Simulation summary

[PBE] cadmium nickel oxide (CdNiO2) in P3m1, (11-20) surface plane, d_slab = 4.9 Å: calculated E_gap = 0.00 eV
[HSE06@PBE] sodium lithium aluminum selenide (NaLiAl2Se4) in C222_1, (010) surface plane, d_slab = 9.6 Å: electron affinity χ = 3.02 eV
[PBEsol] Si3CSn2 in Imm2: volume per atom = 20.1 Å³ per atom
[r2SCAN] Ti-Nb-Ru-Al compound TiNbRuAl2 in I4mm, (110) surface plane, d_slab = 8.7 Å: mean nearest-neighbor separation = 2.592 Å, height difference between the highest and lowest nuclei in the film = 6.811 Å, min. internuclear distance = 2.464 Å
[PBE+D3(BJ)] LuOBiS2 in P4/nmm, nanosheet, number of layers: 1: direction-averaged hole mass mh (harmonic mean) = 0.103 m₀
[LDA] MgSnGe2O4 in Amm2: direction-averaged hole mass mh (harmonic mean) = 1.105 m₀
[PBEsol] Mg-Au-Ga compound MgAuGa in P31m: mean density of states in a window of roughly ±0.4 eV centred on EF = 0.298 states/eV per atom
[SevenNet-l3i5 (machine-learned potential)] magnesium zinc oxide (Mg2ZnO3) in P-1, neutral vacant magnesium site (Va_Mg) (site 1 of 2), 24-atom cell, μi = μi(pure element): defect formation enthalpy ΔHf = 7.28 eV